OFR2 predicts that monoclinic C2S3SeY8 (space group C2/m, no. 12) (remark: doubtful: it includes the strain energy of another functional's geometry) has an E_mix (ref. Y4CS2 and Y4CSe2, both Cmmm) of 3.399 meV per atom.
hybrid DFT (HSE06) predicts that the (10-10) face of hexagonal Ge2Pd6Sb (space group P-62m, no. 189) (thickness t = 6.2 Å) has a theoretical Eg of 0.0 eV.
rVV10 gives tetragonal Mo5Nb4Ti (space group P4/mmm, no. 123) an electronic DOS in a window of about ±0.2 eV centered on the Fermi energy of 0.849 states/eV per atom.
DFT (r2SCAN) gives monoclinic C4Cu4N4S3Se (space group Cm, no. 8) a hole effective mass (harmonic mean over directions) of 0.727 m_e and an E_mix (ref. CuCNS and CuCNSe, both P63mc) of 2.723 meV per atom.